## Rb2Hg(TeO3)2 in No. 166
HSE results
magnetic moment: 0.00 μB/atom

## NiGa5 in No. 140, (001)-oriented surface, no spin
GGA-PBEsol results
work function: 4.63 eV

## Ag8Se in No. 139, (211)-oriented surface
r²SCAN+rVV10 results
surface energy: 1.05 J/m2

## simple cubic phosphorus
r²SCAN+rVV10 results
shear modulus: 95 GPa
Young's modulus: 227 GPa
measured: P (plastic crystal phase): shear modulus 1.8 GPa; P (white, I-43m): Young's modulus 4.61 GPa

## Sc2CoGe2 in No. 12, (20-1)-oriented surface
r²SCAN results
surface energy: 1.12 J/m2

## Zr2Ge in No. 140
r²SCAN results
plasma energy in r2SCAN: 3.73 eV
resistivity at 300 K of a square wire 8 nm wide in r2SCAN: 17.9 μΩ cm
phonon-limited resistivity at 77 K by Ziman's formula in r2SCAN: 2.90 μΩ cm
Drude lifetime of the electrons at 300 K in r2SCAN: 16.5 fs
rise of the phonon-limited resistivity with temperature at 300 K in r2SCAN: 0.368 % per K
ratio of the highest to the lowest resistivity by direction in r2SCAN: 2.77

## Cu3Mo2O8(OH)2 in No. 2
r²SCAN+U results
bulk modulus: 40 GPa

## Ba2AlGe2 in No. 131
r²SCAN results
density: 5.10 g/cm³
energy above competing phases: 366 meV/atom
cohesive energy: 3.35 eV/atom
states at Fermi level: 0.46 per eV per atom

## MgBr2 (magnesium bromide) in No. 164
r²SCAN+U results
bulk modulus: 14 GPa

## Li2GeS3 (lithium metathiogermanate) in No. 9
a fit to the RPA's screening (on r²SCAN's bands) results
inverse range of the screening: 1.21 Å⁻¹

## Ni2CoSe4 in No. 8
r²SCAN+rVV10 results
density: 7.07 g/cm³
energy above competing phases: 51 meV/atom
cohesive energy: 4.00 eV/atom
states at Fermi level: 0.42 per eV per atom

## MgV4O10 in No. 2
r²SCAN+U results
free path beyond which half of the heat is carried at 300 K by the Boltzmann equation in r2SCAN+U: 48.3 nm
share of the heat-carrying phonons' scattering that is by four-phonon collisions at 300 K by the Boltzmann equation in r2SCAN+U: 4.7 %
rise in the lattice thermal conductivity in r2SCAN+U at 300 K with one isotope of each element: 0.14 %

## K2AgTaTe4 in No. 70
r²SCAN's bands fitted to HSE06's (with spin-orbit coupling) results
band gap of the bands used, in HSE06 with spin-orbit coupling: 1.96 eV

## 4H-SiC in P63mc
HSE results
theoretical least direct gap: 4.37 eV
measured: SiC (cubic, F-43m): smallest direct gap 6.0 eV (300 K)

## Tm6MnSn2S14 in P3, temperature: 300
HSE results
share of the heat-carrying phonons' scattering that is by four-phonon collisions at 300 K by the Boltzmann equation in HSE06: 14.0 %
free path beyond which half of the heat is carried at 300 K by the Boltzmann equation in HSE06: 16.6 nm

## V2Si2O7 in No. 2
r²SCAN+U results
magnetic moment: 0.00 μB/atom

## BaPd2In3 in No. 63
r²SCAN results
volume: 24.2 Å³/atom

## BaPb3Te4 in No. 166
r²SCAN+rVV10, without spin-orbit coupling, averaged at 300 K, over all directions results
mean hole mass: 0.47 mₑ

## B2 ScRh in Pm-3m
r²SCAN results
theoretical band gap: 0.00 eV
measured: band gap 0 eV (CsCl type, a metal, no gap)

## Ta12WO33 in C2
r²SCAN+rVV10 results
volume: 13.7 Å³/atom

## CuHg2GaS4 in No. 82, (101)-oriented surface
r²SCAN results
surface energy: 0.46 J/m2

## rock-salt LaO in Fm-3m
anisotropic Eliashberg theory in PBEsol results
superconducting temperature by anisotropic Eliashberg theory: 2.8 K

## Y8P3S4 in R-3m, spin-orbit: if heavy
anisotropic Eliashberg theory in r²SCAN results
superconducting temperature by anisotropic Eliashberg theory in r2SCAN, with any correction for spin-orbit coupling: 0.0 K

## Lu6WO12 in R-3
DD-RSH-CAM with spin-orbit coupling results
theoretical excess of the least direct gap over the band gap by DD-RSH-CAM: 0.07 eV

## ordered Hg0.25Cd0.75O in No. 31
HSE results
theoretical least direct gap: 0.60 eV

## Ba3Hf2O7 in No. 139
derived from AMSET without the carriers' screening of phonons (r²SCAN's bands fitted to HSE06's, with spin-orbit coupling), and from the phonons' Boltzmann equation (r²SCAN) results
peak figure of merit with electrons at 900 K for the lattice scaled from 300 K: 0.296

## ordered Hf1.5Zr0.5N in No. 12
r²SCAN results
volume: 15.7 Å³/atom

## Ca2Ti3O8 in No. 12
HSE results
theoretical band gap: 4.42 eV

## BiIrO4 in No. 15, double counting: following, bands: r2scan, kelvin: 600
r²SCAN+DMFT at 600 K results
remark: with mostly assumed scattering
paramagnet's electronic thermal conductivity at 600 K by DMFT: 7.9 W/(m K)

## Pt3Bi2Se2 in No. 199
GGA-PBEsol results
volume: 22.1 Å³/atom

## Sc3GeN2 in P63/mmc
r²SCAN results
bulk modulus: 150 GPa

## Ba4In6O13 in No. 45
phonons at Γ and the response to a field (r²SCAN) results
static permittivity, as AMSET was given it: 17.3
polar phonon's effective energy: 46 meV